{"formula": "cubic Y2O3", "sg": "Ia-3", "case": "F on O's site next to Si on Y's site, charge +2, C1 symmetry, local vibrational mode: the 4th highest of 4", "xc": "r²SCAN", "share of the mode's kinetic energy (on an O 1.69 Å from the defect's Si, the highest in share of 3 such)": 0.36, "share of the mode's kinetic energy (on an O 1.69 Å from the defect's Si, the 2nd highest in share of 3 such)": 0.30, "share of the mode's kinetic energy (on an O 1.68 Å from the defect's Si)": 0.13, "share of the mode's kinetic energy (on the defect's Si)": 0.11, "share of the mode's kinetic energy (on an O 1.69 Å from the defect's Si, the 3rd highest in share of 3 such)": 0.06}
{"formula": "hexagonal GaN", "case": "Fe substitutional on Ga next to a Mg substitutional on Ga (Fe(Ga)–Mg(Ga)), charge -1, Cs symmetry, local vibrational mode: the highest of 3, in a phonon gap", "xc": "r²SCAN", "share of the mode's kinetic energy (on the defect's Mg)": 0.40, "share of the mode's kinetic energy (on a nearby Ga, the highest in share of 5 such)": 0.09, "share of the mode's kinetic energy (on a nearby Ga, the 2nd highest in share of 5 such)": 0.08, "share of the mode's kinetic energy (on a nearby Ga, the 3rd highest in share of 5 such)": 0.07, "share of the mode's kinetic energy (on an N 2.03 Å from the defect's Mg, the higher in share of 2 such)": 0.04, "share of the mode's kinetic energy (on a nearby Ga, the 4th highest in share of 5 such)": 0.03}
{"formula": "monoclinic HfO2", "sg": "P21/c", "case": "Si on Hf's site next to Zr on Hf's site, charge -1, C1 symmetry, local vibrational mode: the 2nd highest of 2, mainly a stretch of O-Si", "xc": "r²SCAN", "remark": "may lie within the host's longitudinal optical band", "share of the mode's kinetic energy (on an O 1.67 Å from the defect's Si)": 0.62, "share of the mode's kinetic energy (on the defect's Si)": 0.20}
{"formula": "hexagonal La2O3", "case": "N substitutional on O next to the La vacancy (N(O)–V(La)), charge +4, at a 4-fold site of O, C1 symmetry, local vibrational mode: the highest of 6", "xc": "r²SCAN", "share of the mode's kinetic energy (on the defect's N)": 0.71, "share of the mode's kinetic energy (on an O 1.24 Å from the defect's N, the higher in share of 2 such)": 0.15, "share of the mode's kinetic energy (on an O 1.24 Å from the defect's N, the lower in share of 2 such)": 0.14, "angle of the motion from the c axis (for the defect's N) [degrees]": 86}
{"formula": "zinc-blende InP", "sg": "F-43m, No. 216", "case": "Be substitutional on In next to a P-on-In antisite defect (Be(In)–P(In)), charge +1, Cs symmetry, local vibrational mode: the 5th highest of 14 found about its light atoms", "xc": "r²SCAN", "remark": "further local modes may be missing; the cell may be too small", "share of the mode's kinetic energy (on the defect's P)": 0.58, "share of the mode's kinetic energy (on a P 2.29 Å from the defect's P)": 0.12, "share of the mode's kinetic energy (on a P 2.27 Å from the defect's P, the higher in share of 2 such)": 0.07, "share of the mode's kinetic energy (on a P 2.27 Å from the defect's P, the lower in share of 2 such)": 0.07, "share of the mode's kinetic energy (on a P 2.28 Å from the defect's P)": 0.06, "angle of the motion from a ⟨111⟩ direction (for the defect's P) [degrees]": 3}